Simulation summary

Calculations on a Zn(Si)-In(Si) pair in silicon-I (charge 0, spin 1/2, about Cs symmetry, nucleus: Si with 4 Si at 2.35 to 2.36 Å, 3.79 Å from the atom with the most spin, mean of 2 alike) with PBEsol on HSE06 geometries (remark: the cell is far too small for this state) yield a Voronoi atomic spin population ρ of 0.017 electrons.